Simulation summary

At the r2SCAN-D4//ωB97X-D3(BJ) level, the vapor-phase conversion of Sn(CH₃)₄ and GeH₄ into SnH(CH₃)₃ and GeH₃CH₃ by exchange of ligands (remark: not checked against measurements) shows a 298 K reaction enthalpy of -2.8 kJ/mol. At the r²SCAN level, an In atom (with a share of the trapped electrons; neighbours O at 2.12, 2.26, 2.41, 2.46 and 2.53 Å; nearest metal Ga at 3.24 Å; 1.85 Å from the defect) at an O vacancy (charge 0; the missing O was bonded to 2 In and 1 Ga; nearest metals In at 1.9 Å, In at 2.1 Å, Ga at 2.1 Å, In at 3.4 Å and In at 3.5 Å) in amorphous In-Ga oxide (In:Ga = 3:1) (remark: not checked against measurements; a learned potential made the glass; it may ionize in a larger cell; with the core hole its sign may differ) shows an initial-state chemical shift of the In 1s binding energy from its mean in the defect-free film of 0.41 eV and a change in the atom's initial-state In 1s binding energy on introducing the defect of 0.32 eV. At the r²SCAN level, a Zn atom (neighbours O at 1.96, 1.99, 2.04 and 2.04 Å; nearest metal Ga at 2.66 Å; 2.51 Å from the defect) at interstitial H (charge +1; as a hydroxyl; nearest metals Ga at 2.3 Å, Ga at 2.4 Å, Zn at 2.5 Å, Zn at 2.6 Å and Ga at 3.1 Å) in amorphous In-Ga-Zn-O (In:Ga:Zn = 1:4:1) (remark: not checked against measurements; a learned potential made the glass; without the cell's charged background, about 0.2 eV higher per unit of positive charge; with the core hole its sign may differ) shows an initial-state chemical shift of the Zn 1s binding energy from its mean in the defect-free film of 0.05 eV and a change in the atom's initial-state Zn 1s binding energy on introducing the defect of 0.46 eV. At the RPBE level, a 2-atom Mn cluster on bare NiAl(110) (lowest form found, unreacted with the surface) (remark: the same calculation in r2SCAN+rVV10 missed its lab check) shows a cluster binding energy per atom vs. separated adatoms on the surface (positive = bound) of 0.02 eV, an energy required to detach a single atom from the cluster onto the bare surface as an isolated adatom of 0.03 eV and an E_bind per atom, free-atom reference (positive = stable) of 2.33 eV. According to HSE06, the vacancy–Si complex (V_{O}–Si_{Al}) in theta-Al₂O₃ (0 charge state, total spin 1/2, 4-coordinate Al site (average Al–O distance 1.77 Å) and 3-coordinate O site (average O–Al distance 1.79 Å), approximate point group C1) has a net spin magnetization summed over all Al sites of 0.54 electrons, a net spin magnetization summed over all O sites of 0.31 electrons and a net spin magnetization summed over all Si sites of 0.15 electrons. According to CCSD(T)//ωB97X-D3(BJ), the gas-phase dissociative ionization e⁻ + AlMe(acac) → AlMe + acac⁺ (rearranged) + 2 e⁻ (acac: acetylacetonato) (remark: not checked against measurements) has a 0 K thermochemical limit for the reaction of 12.38 eV. At the r²SCAN level, F-43m InSb containing 9.0×10²⁰ cm⁻³ of Sn_In defects (6.25% of In sites) (periodic doping, neutral charge state, lattice vectors held at pristine r2SCAN+rVV10 values, SOC off) (remark: the same calculation in HSE06 missed its lab check; the sampled k-points may miss some valleys) shows a Fermi level relative to the valence band maximum of 1.027 eV and an increase in the optical absorption threshold energy of 0.995 eV. At the r²SCAN level, Ta hopping between interstitial positions in RhSi (Pnma) (lattice parameters b < a < c) shows a net atomic charge of Ta from Bader analysis, lowest-energy state of 1.32 e, a local magnetic moment on Ta in the most stable configuration of 0 μB, a defect relaxation volume in the ground state of 26.3 Å³, a minimum Ta-Rh distance in the ground state of 2.46 Å and a minimum Ta-Si distance in the ground state of 2.53 Å. According to r²SCAN, an O atom (bonded to 4 In at 2.09 to 2.25 Å) in amorphous In-Ga-Zn-O (In:Ga:Zn = 10:1:1) (defect-free quenched configuration #5) (remark: such values missed their lab check; a learned potential made the glass) has a ¹⁷O quadrupole coupling constant (C_Q) of -2.13 MHz and an electric field gradient asymmetry parameter of 0.64. At the rev-vdW-DF2 level, the reaction Ti(N(CH3)2)2Cl2* → Ti(N(CH3)2)Cl2* + N(CH3)2* on Si-terminated C49-TiSi2(021) (axes a < c < b) (remark: this method puts whole depositions too far uphill) shows a reaction energy E_rxn, non-interacting separate adsorbates of -0.36 eV. According to rev-vdW-DF2, adsorbed SiH₃SiHSiH₃ on tetragonal WSi₂(112) (Si termination, 6.4 Br/nm² preadsorbed) (surface cell area 1.24 nm²) (remark: this method missed its lab check on clean surfaces; the surface itself rearranges; the layer rearranges into a higher form than its reference, and a lower one may exist; the layer has a lower arrangement that the search missed) has a formation energy (reference species: SiH₄(g), H₂(g)) of -0.37 eV and a ΔE_ads relative to the clean surface (positive = weaker adsorption) of 0.76 eV. At the optB88-vdW on rev-vdW-DF2 geometries level, an ordered monolayer of the carboxylic acid C8H8O2 (R-COOH → RCOO* + H*, R = benzyl, H* on a surface anion) on clean monoclinic WO₃(001) (remark: not checked against measurements; a small difference, which magnifies errors; at one density or more, protons moved, so the layer isn't quite the equation's product) shows an incremental reaction energy per added molecule (1.84 → 3.69 nm⁻², negative if exothermic) of -2.0 eV. At the r²SCAN level, the O–Be complex (O_{C}–Be_{Si}) in 4H-SiC (P6₃mc) (4H structure, charge state 0, at the carbon site coordinated by 4 Si at 1.88 to 1.90 Å and the silicon site coordinated by 4 C at 1.88 to 1.89 Å) (remark: such values missed their lab check) shows a C 1s binding energy shift relative to defect-free bulk in the initial-state approximation (single atom 2.3 Å from the defect centre) of -0.82 eV, a C 1s binding-energy shift from the defect-free crystal in the initial-state approximation (average of 2 atoms 2.4 Å from the defect center) of -0.82 eV, a C 1s binding energy shift relative to defect-free bulk in the initial-state approximation (single atom 3.2 Å from the defect centre) of 0.26 eV, a C 1s binding-energy shift from the defect-free crystal in the initial-state approximation (average of 2 atoms 3.7 Å from the defect center) of 0.26 eV and a C 1s binding-energy shift from the defect-free crystal in the initial-state approximation (average of 2 atoms 3.9 Å from the defect center) of 0.20 eV. According to HSE06 ΔSCF on r2SCAN geometries, the nearest metal to an H on metal at an O vacancy holding two H (charge 0) in amorphous Ga-Zn oxide (Ga:Zn = 1:5) (remark: not checked against measurements; a learned potential made the glass; most sites include a lasting rearrangement of the glass) has a Ga 2p BE shift vs. the defect-free film's Ga mean (average of 6 Ga sites) of 0.08 eV, a min. ΔBE(Ga 2p) (6 Ga sites, vs. mean Ga BE of the defect-free film) of -0.12 eV, a maximum ΔEB(Ga 2p) over 6 Ga-occupied sites, referenced to the mean for Ga in the defect-free film of 0.45 eV, an intersite spread in the chemical shift of the Ga 2p photoelectron binding energy (1σ, restricted to the 6 sites where that atom is Ga) of 0.22 eV, a Zn 2p BE shift vs. the defect-free film's Zn mean (average of 10 Zn sites) of 0.29 eV and a min. ΔBE(Zn 2p) (10 Zn sites, vs. mean Zn BE of the defect-free film) of -0.18 eV. According to TASK on r2SCAN geometries, F-43m GaP containing 7.7×10²⁰ cm⁻³ of Cd_Ga defects (3.12% of Ga sites) (non-SOC calculation, ordered array of neutral impurities, host at its undoped r2SCAN lattice constants) (remark: the same calculation in HSE06 missed its lab check) has a m_opt (pristine host, rigid-band model, equal hole density) of 0.436 m0 and an unscreened plasma energy of the undoped host in the rigid-band approximation at the same hole concentration of 1.56 eV. According to HSE06, interstitial F in a stack of amorphous HfO2 and amorphous SiO2 between TiN(001) electrodes with 1.7 more O per nm² (11.1 Å from the electrode's outer plane at interface 1 (with the amorphous HfO2) and 1.1 Å from the boundary between the oxides, in the amorphous HfO2, 8.6×10¹³ per cm²) (remark: one site in one model; the charge is unsure) has a q at EF of the electrode of -1 e.